Crystal	Case	Theory	Remark	Result
bare Mo(110)	reaction Mo(CO)6 → Mo(CO)6* (between the inhibitors) at a full inhibitor layer of trimethylamine (bound by NMe3 → C3H8N* + ½ H2; 3.3 per nm²), 1.54 nm² cell	rev-vdW-DF2//r2SCAN+rVV10	not checked against measurements	ΔE_rxn (separated reactants → adsorbed products) -1.97 eV
bare Ru(0001)	reaction [C2H5O]* + Ru(EtCp)2 → EtCp* + [C2H5O]Ru(EtCp) (Ru(EtCp)2 = bis(ethylcyclopentadienyl)ruthenium) at a full inhibitor layer of ethanol (bound by EtOH → C2H5O* + ½ H2; 5.7 per nm²), less one molecule per cell,, 1.57 nm² cell	rev-vdW-DF2//r2SCAN+rVV10	not checked against measurements; the separated products may be too high	reaction energy to the fully separated products, referenced to the separated reactants 1.72 eV